First-principles data

Formula  Space group  System  Method  Remark  Result  experiment
VPt2TeSe5  Cm, #8  -  DFT (PBEsol)  -  average DOS within approximately ±0.2 eV of the Fermi level 0.325 states/eV per atom; near-E_F spin polarization -1.07 %; Hill-averaged shear modulus G_H 26.24 GPa; polycrystalline Young's modulus (Hill) 66.51 GPa; maximum local spin moment 0.827 μ_B; Poisson's ratio (Voigt–Reuss–Hill average) 0.267  -
Ga2B2N3As  P3m1, #156  -  DFT-LDA  -  average DOS within approximately ±0.2 eV of the Fermi level 0.196 states/eV per atom  -
GaSr3  P4/mmm, #123  -  r2SCAN meta-GGA  -  average DOS within approximately ±0.2 eV of the Fermi level 0.860 states/eV per atom; Hill-averaged shear modulus G_H 12.20 GPa; polycrystalline Young's modulus (Hill) 30.05 GPa; elastic tensor component C11 41.04 GPa; elastic tensor component C12 5.19 GPa; elastic tensor component C13 12.49 GPa  -
NiCu6  C2/m  -  r2SCAN+rVV10  -  average DOS within approximately ±0.2 eV of the Fermi level 0.411 states/eV per atom  -
Pd4NiCo  Amm2, #38  -  vdW-DF2  -  average DOS within approximately ±0.2 eV of the Fermi level 1.513 states/eV per atom; near-E_F spin polarization -76.58 %; maximum local spin moment 2.073 μ_B  -
α-Ti  -  -  LAK  -  average DOS within approximately ±0.2 eV of the Fermi level 0.816 states/eV per atom; mean magnitude of the group velocity on the Fermi surface 3.272 10⁵ m/s  -
In4YLa3  P4/mmm, #123  uniaxial strain ∥ [100]: +3%  r2SCAN meta-GGA  -  average DOS within approximately ±0.2 eV of the Fermi level 0.495 states/eV per atom; energy difference ΔE with respect to the unstrained lattice 2.059 meV/atom; uniaxial normal stress (compression negative) 0.563 GPa  -
RhTi2  I4/mmm, #139  uniaxial strain ∥ [001]: +1.5%  revTPSS  -  average DOS within approximately ±0.2 eV of the Fermi level 0.455 states/eV per atom; mean magnitude of the group velocity on the Fermi surface 4.213 10⁵ m/s  -
LaB6  Pm-3m  -  r2SCAN meta-GGA  -  average DOS within approximately ±0.2 eV of the Fermi level 0.124 states/eV per atom; Hill-averaged shear modulus G_H 139.9 GPa; polycrystalline Young's modulus (Hill) 333.5 GPa; elastic tensor component C11 493.3 GPa; elastic tensor component C12 23.73 GPa; elastic tensor component C44 97.63 GPa  Young's modulus 478 GPa (CaB6 type), C11 474 GPa (single crystal, 200 K, ultrasonic), C12 18 GPa (single crystal, 200 K, ultrasonic), C44 84 GPa (single crystal, 200 K, ultrasonic)
MnHf2Se3S3  Cm, #8  cell parameters taken from Ti2MnSe3S3  r2SCAN+rVV10  -  average DOS within approximately ±0.2 eV of the Fermi level 0.117 states/eV per atom; near-E_F spin polarization 62.03 %; maximum local spin moment 3.251 μ_B  -
CsMg2Pb2As3  Pmmm  -  DFT-LDA  -  average DOS within approximately ±0.2 eV of the Fermi level 0.124 states/eV per atom  -
CuBeSe2  I-42d  +1% uniaxial strain along [110]  DFT (PBEsol)  -  average DOS within approximately ±0.2 eV of the Fermi level 0.663 states/eV per atom; energy difference ΔE with respect to the unstrained lattice 0.329 meV/atom; uniaxial normal stress (compression negative) 0.709 GPa  -
Ti2Se3  R-3m  +2% uniaxial strain along [11-20]  optB88-vdW  -  average DOS within approximately ±0.2 eV of the Fermi level 1.024 states/eV per atom; energy difference ΔE with respect to the unstrained lattice 2.040 meV/atom; uniaxial normal stress (compression negative) 1.795 GPa  -
Al3InN3P  Cm, #8  -  r2SCAN meta-GGA  -  average DOS within approximately ±0.2 eV of the Fermi level 0.053 states/eV per atom; Hill-averaged shear modulus G_H 49.21 GPa; polycrystalline Young's modulus (Hill) 127.1 GPa; Poisson's ratio (Voigt–Reuss–Hill average) 0.291; longitudinal wave velocity of the polycrystalline aggregate 6.744 km s⁻¹; transverse acoustic velocity v_T in polycrystalline form 3.659 km s⁻¹  -
Cu3NiPd  C2/c, #15  -  r2SCAN meta-GGA  -  average DOS within approximately ±0.2 eV of the Fermi level 0.557 states/eV per atom  -
MoHf2Ge2  P4/mbm, #127  -  DFT-LDA  -  average DOS within approximately ±0.2 eV of the Fermi level 0.285 states/eV per atom  -
In5AuSc  P4/mmm, #123  uniaxial ε_[001] = -3%, ε_⊥ = 0  DFT (PBEsol)  -  average DOS within approximately ±0.2 eV of the Fermi level 0.436 states/eV per atom; energy difference ΔE with respect to the unstrained lattice 7.140 meV/atom; uniaxial normal stress (compression negative) -3.482 GPa  -
WV3Ta2  R-3m, #166  under biaxial strain of +2% in the (11-20) plane, other dimensions fixed  HISS+SOC  -  average DOS within approximately ±0.2 eV of the Fermi level 0.278 states/eV per atom  -
BiCoSr2O6  I4/m, #87  -  BLYP  -  average DOS within approximately ±0.2 eV of the Fermi level 0.601 states/eV per atom; near-E_F spin polarization -69.75 %; maximum local spin moment 1.017 μ_B  -
MnCrAs2  Pmn2_1, #31  -  HSE06 hybrid DFT  doubtful: it relaxed to a cell whose proportions differ from the given one's by over 8%  average DOS within approximately ±0.2 eV of the Fermi level 0.245 states/eV per atom; near-E_F spin polarization 88.98 %; maximum local spin moment 4.157 μ_B  -
As2O2Te  I4/mmm  -  HSE06 hybrid DFT  -  average DOS within approximately ±0.2 eV of the Fermi level 0.113 states/eV per atom  -
AlTa5  Cmmm, #65  uniaxial strain ∥ [010]: +1.5%  r2SCAN meta-GGA  -  average DOS within approximately ±0.2 eV of the Fermi level 0.941 states/eV per atom; energy difference ΔE with respect to the unstrained lattice 2.009 meV/atom; uniaxial normal stress (compression negative) 2.612 GPa  -
Bi2SbS2  C2/m, #12  cell parameters taken from Bi2AsS2  BLYP  -  average DOS within approximately ±0.2 eV of the Fermi level 0.053 states/eV per atom  -
Ga5FeNb  P4/mmm, #123  -  r2SCAN meta-GGA  -  average DOS within approximately ±0.2 eV of the Fermi level 0.458 states/eV per atom  -
ErNiGa5  P4/mmm  on the lattice of ScNiGa5  r2SCAN meta-GGA  -  average DOS within approximately ±0.2 eV of the Fermi level 0.775 states/eV per atom; near-E_F spin polarization -64.64 %; Hill-averaged shear modulus G_H 58.07 GPa; polycrystalline Young's modulus (Hill) 148.8 GPa; elastic tensor component C11 222.7 GPa; elastic tensor component C12 37.25 GPa  -
Ga3CoTi4  Pmm2, #25  -  BEEF-vdW  -  average DOS within approximately ±0.2 eV of the Fermi level 0.822 states/eV per atom  -
Ir3Fe  P6_3/mmc, #194  -  DFT-LDA  not the ground state  average DOS within approximately ±0.2 eV of the Fermi level 1.284 states/eV per atom; maximum local spin moment 0.001 μ_B  -
Hf2B3  Cmcm, #63  -  DFT (PBEsol)  -  average DOS within approximately ±0.2 eV of the Fermi level 0.324 states/eV per atom  -
Sc3CoAg2  P4/mmm  +1.5% biaxial strain in the (001) plane  PBEsol+SOC  -  average DOS within approximately ±0.2 eV of the Fermi level 0.849 states/eV per atom; maximum local spin moment 0.697 μ_B; largest single-atom μ_orb (magnitude) 0.043 μ_B  -
ZnFe2RuC  P4/mmm, #123  at p = 5 GPa  r2SCAN meta-GGA  -  average DOS within approximately ±0.2 eV of the Fermi level 0.627 states/eV per atom; near-E_F spin polarization -49.40 %; maximum local spin moment 2.353 μ_B  -
Ag5Sn2  P4/mmm  -  r2SCAN meta-GGA  doubtful: it relaxed to a cell whose proportions differ from the given one's by over 8%  average DOS within approximately ±0.2 eV of the Fermi level 0.310 states/eV per atom  -
Cu3Co5  R-3m, #166  (0001) biaxial strain, ε = +0.75%  BEEF-vdW  -  average DOS within approximately ±0.2 eV of the Fermi level 1.085 states/eV per atom; near-E_F spin polarization -74.51 %; maximum local spin moment 1.646 μ_B  -